When 3R-InSe (uniaxial strain ε = -1% along [1-100]) is calculated with r2SCAN meta-GGA, the calculated band gap is 1.0 eV. Experiment gives unstrained InSe (γ, R3m) a band gap of 1.25 eV (single crystal, 298 K, PL peak energy, exfoliated multilayer flake about 20 nm thick, photoluminescence).